Crystal & Case & Theory & Remark & Result \\
\hline
clean Mo(110) & surface Mo atom (bonded to H and 10 Mo, and to Si of the adsorbate; level with the adsorbate-free surface's top heavy atom) beside the adsorbed product of the step SiH2Cl* → SiH2* + Cl* (earlier: SiH2Cl2 dissociates at its bond to Cl), areal coverage of 0.89 per square nanometer & r2SCAN on r2SCAN+rVV10 geometries & the product may have lower forms & ground-state Bader charge of Mo 0.13 e; QTAIM charge of Mo in the presence of the core hole, including the hole's charge -0.36 e \\
bare Ru(0001) & Mo atom (bonded to 6 F, and to Ru of the surface) of intact adsorbed MoF6, coverage 0.99 per nm² & r2SCAN on r2SCAN+rVV10 geometries & at best metastable, as a reacted form is lower & ground-state Bader charge of Mo 2.28 e; QTAIM charge of Mo in the presence of the core hole, including the hole's charge 1.88 e; number of electrons gained by the adsorbate on core-hole formation from Bader analysis, which overestimates the charge transfer 1.20 \\